{"compound": "F on N's site with added H near the interface of Al2O3 on GaN(0001)", "system": "Al2O3/GaN interface 1, gallium-polar (0001) orientation of the GaN, 6.2 Å into the GaN", "method": "DFT-r2SCAN", "remark": "one site in one model; the same calculation in HSE06 missed its lab check", "thermodynamic charge transition level ε(+3/+1) referenced to the GaN valence band maximum [eV]": 0.73}